Q: What does vdW-DF3-opt2 give for Th2SiI2 (space group P-3m1)?
A: The density is 7.30 g/cm³, the energy above competing phases is -74 meV/atom and the states at Fermi level is 0.41 per eV per atom.

Q: What does r²SCAN give for ScMgCo4B4 (space group P4/mmm)?
A: The energy of the cheapest swap of two unlike atoms is -0.16 eV.

Task: estimate the r²SCAN result for La28Pd11As (space group Cm).
Answer: volume 31.0 Å³ per atom

Q: What does RPBE give for a (130)-oriented Zr3SiC surface (space group Cmcm)?
A: The adsorption energy of H by RPBE is -1.27 eV.

Q: What does r²SCAN give for a (10-14)-oriented KSbTe2 surface (space group R-3m)?
A: The surface energy is 0.17 J/m².

Task: estimate the r2SCAN+rVV10 result for RuCd3In8Sn4As16 (space group I-4m2).
Answer: bulk modulus 59 GPa

Q: What does derived from HSE06, and from the study of self-trapping (r2SCAN, with the carrier's self-interaction removed), with any spin-orbit correction give for thallium hexafluorogermanate (space group Fm-3m)?
A: The theoretical band gap, with any spin-orbit shift, less the depth of the self-trapped hole's level is 2.26 eV.

Task: estimate the r²SCAN result for Ta5W2 (space group R-3m).
Answer: shear modulus 80 GPa and Young's modulus 214 GPa

Q: What does r²SCAN give for Ni13In9 (space group C2/m)?
A: The shear modulus is 53 GPa and the Young's modulus is 142 GPa.

Task: estimate the r²SCAN result for a (100)-oriented YFeSi2 surface (space group P21/m).
Answer: surface energy 1.54 J/m²

Q: What does r²SCAN give for a (211)-oriented Fe5Ir4 surface (space group I4/mmm)?
A: The work function is 4.66 eV.

Task: estimate the r²SCAN result for a (001)-oriented stannite Cu2HgSnTe4 surface (remark: on (001), next to Cu).
Answer: barrier to splitting adsorbed NH3 in r2SCAN 2.29 eV, barrier to splitting gaseous NH3 in r2SCAN 1.71 eV, energy of NH3's fragments side by side in r2SCAN 1.66 eV and transition-state energy for splitting NH3 in r2SCAN 1.713 eV

Task: estimate the r²SCAN result for a (221)-oriented Mn5Ga3 surface (space group Cmmm) (remark: on the first side of (221), next to Mn).
Answer: barrier to splitting adsorbed H2O in r2SCAN 0.65 eV, barrier to splitting gaseous H2O in r2SCAN 0.11 eV, energy of H2O's fragments side by side in r2SCAN -2.08 eV and transition-state energy for splitting H2O in r2SCAN 0.113 eV

Task: estimate the r²SCAN result for Fe7Rh (space group P-6m2).
Answer: density 8.19 g/cm³, energy above competing phases 178 meV/atom, cohesive energy 4.67 eV/atom and states at Fermi level 0.77 per eV per atom

Q: What does r²SCAN give for Cd31MnO16Te16 (space group C2)?
A: The shear modulus is 15 GPa and the Young's modulus is 42 GPa.

Task: estimate the r²SCAN result for Hf2Cu2Ga3 (space group I4/mmm).
Answer: net magnetic moment 0.00 μB per atom

Q: What does r2SCAN+rVV10 give for In2SbTe (space group P4/mmm)?
A: The energy of the cheapest swap of two unlike atoms is -0.09 eV.

Task: estimate the HSE06 result for double perovskite La2MgPtO6.
Answer: theoretical band gap 3.90 eV

Task: estimate the r2SCAN+U result for a zinc interstitial in HoY3Fe4Ge8O28 (space group P1) (remark: 4f moments left out).
Answer: voltage for one added Zn atom -0.27 V, volume that one added Zn atom takes up 27.9 Å³ and change of the cell's net moment with one Zn atom added 2 μB

Task: estimate the r²SCAN result for a (103)-oriented YNi5B2 surface (space group Immm).
Answer: adsorption energy of whole H2S in r2SCAN -1.00 eV

Q: What does r2SCAN+rVV10 give for the (0001) surface of ZnAlSbTe (space group R3m)?
A: The surface energy is 0.25 J/m².

Q: What does HSE06 give for BiAsS3 (space group Pna21)?
A: The theoretical band gap is 2.02 eV.

Q: What does r²SCAN give for a (30-32)-oriented LuRhSn surface (space group P-62m)?
A: The work function is 4.03 eV.

Task: estimate the r²SCAN result for a (0001)-oriented Ru5Ir surface (space group P-62m).
Answer: adsorption energy of whole N2 in r2SCAN -0.75 eV

Task: estimate the a fit to the RPA's screening (on r2SCAN's bands) result for ZnBe2Te3 (space group Cc).
Answer: inverse range of the screening 1.20 Å⁻¹

Q: What does DD-r2SCANH give for orthorhombic perovskite scandium aluminate?
A: The excess of the least direct gap over the band gap by DD-r2SCANH is 0.17 eV.

Task: estimate the r²SCAN result for a (20-1)-oriented ordered In0.75Ga1.25O3 surface (space group Cm).
Answer: surface energy 0.94 J/m²

Task: estimate the r²SCAN result for a (13-3)-oriented CuSi2Sb3 surface (space group Cc).
Answer: surface energy 0.61 J/m²

Task: estimate the the study of doping limits (r2SCAN, against HSE06's band edges) result for PbThV2O8 (space group I-4m2).
Answer: n-type doping limit below the conduction-band bottom 0.70 eV and p-type doping limit above the valence-band top 1.59 eV

Task: estimate the r²SCAN result for Be26SbSe27 (space group F-43m).
Answer: formation energy -0.83 eV per atom

Q: What does r²SCAN give for a (114)-oriented CaMg8Be7Te16 surface (space group I-4)?
A: The surface energy is 0.34 J/m².

Task: estimate the r²SCAN result for Zr2CoNi (space group Fm-3m).
Answer: volume 16.4 Å³ per atom